| crystal | space group | theory | result |
|---|---|---|---|
| TlAg$_{2}$TcBr$_{8}$ | P$\bar{1}$, #2 | r2SCAN+rVV10 | average partial charge on thallium by Bader partitioning 0.88 e; average partial charge on silver by Bader partitioning 0.53 e; average partial charge on technetium by Bader partitioning 1.38 e; average partial charge on bromine by Bader partitioning -0.41 e |
| Ca$_{3}$Mg$_{3}$In$_{2}$Ga | P$\bar{6}$2m, #189 | DFT-r2SCAN | spectral position of the reflectivity minimum 560 nm; R at the reflectance dip 59 % |
| Ba2SrTcO6 | P21/c | DFT-r2SCAN | V$_{zz}$(Ba) -4.61 ×10²¹ V/m²; Ba quadrupolar asymmetry parameter η$_{Q}$ 0.53; magnitude of the Ba quadrupole coupling constant 26.3 MHz; position of the highest-frequency peak in the barium NQR spectrum 13.8 MHz; V$_{zz}$(Sr) -2.70 ×10²¹ V/m²; Sr quadrupolar asymmetry parameter η$_{Q}$ 0.40 |
| K2Pu3O8(SeO3)2 | P-1 | r2SCAN+U | mean Bader basin volume V$_{Bader}$ of K 20.1 Å³; mean Bader basin volume V$_{Bader}$ of Pu 14.0 Å³; mean Bader basin volume V$_{Bader}$ of Se 18.5 Å³; mean Bader basin volume V$_{Bader}$ of O 16.1 Å³ |